Calculations on Ru₃Ir₂Co [P3̄m1] with MACE-MPA-0 (machine-learned potential) yield a cell volume per atom of 13.8 Å3/atom. With GGA-PBEsol, we obtain for Cs₂LiAlCl₆ [P3̄m1] a G_H of 7.42 GPa, a Young's modulus E in the Hill approximation of 18.94 GPa, a c11 of 29.02 GPa and a c12 of 9.61 GPa. With PET-OMat-S (machine-learned potential), we obtain for Sc₆BiSe₃(010) surface [P2₁/m] (t_film = 7.7 Å) a surface energy per unit area of 0.81 J m-2. With r²SCAN+SOC, we obtain for Ti₂WAl [P4/mmm] a DOS near E_F (about ±0.4 eV) of 0.614 states/eV per atom. Calculations on bismuth at the sulfur position (BiS) (site 1 of 2) in TaS₂ [R3̄m] (1 in every 16 substituted) with r²SCAN+D3(BJ) yield a substitutional energy of 2.60 eV. With r²SCAN+rVV10, we obtain for titanium at the strontium position (Ti(Sr)) (10-fold site) in palmierite-type Sr₃V₂O₈ (1 in every 6 substituted) a substitutional energy of 3.84 eV. Calculations on ordered InP₀.₅Sb₀.₅ [I4̄2d] with GAM yield a G_H of 25.76 GPa, a Young's modulus E in the Hill approximation of 63.85 GPa, a c11 of 65.05 GPa, a c12 of 28.52 GPa, a c13 of 29.22 GPa and a c33 of 63.61 GPa. Calculations on neutral rhodium on the zirconium site (RhZr) in Zr₄RhGa [I422] (relative to the pure elements, supercell of 24 atoms) with SevenNet-0 (machine-learned potential) yield a formation energy E_f of -0.03 eV.